Calculated properties

1. Cd₅HgS₃Te₂Se (space group Cm): r²SCAN0 (remark: doubtful: it includes the strain energy of another functional's geometry) energy of mixing from Cd5HgS3Te3 and Cd5HgS3Se3 in the Cm structure -4.671 meV/atom